* AlScYLaO₆ [#82]: GGA-PBEsol LaYAl₂O₆–LaYSc₂O₆ mixing energy (I4̄2m endmembers as reference) -2.204 meV atom⁻¹